{"formula": "LuTeCl", "sg": "No. 129", "case": "keeping the CeTeCl lattice", "xc": "HSE06", "computed band gap [eV]": 1.62}
{"formula": "Al4CO4", "sg": "Cmc21", "case": "-2% uniaxial strain along [010]", "xc": "PBEsol", "computed band gap [eV]": 3.71}